Computed values

Q: What does r2SCAN+SOC give for FrNaH2 in P4/nmm, #129?
A: The hole effective mass (harmonic mean over directions) is 1.513 mₑ.

Task: estimate the MS0 result for a sheet of ZrSnSSe3 in Pm (1 layer).
Answer: hole effective mass (harmonic mean over directions) 0.293 mₑ

Q: What does WC give for chalcopyrite CuAlSe2 in I-42d?
A: The hole effective mass (harmonic mean over directions) is 0.358 mₑ.

Q: What does r²SCAN give for Ag2MnSiS4 in I-42m, #121?
A: The hole effective mass (harmonic mean over directions) is 1.029 mₑ, the Voigt–Reuss–Hill shear modulus is 17.30 GPa, the Young's modulus (Voigt–Reuss–Hill average) is 47.67 GPa, the elastic stiffness c11 is 79.84 GPa, the elastic stiffness c12 is 57.97 GPa and the elastic stiffness c13 is 55.70 GPa.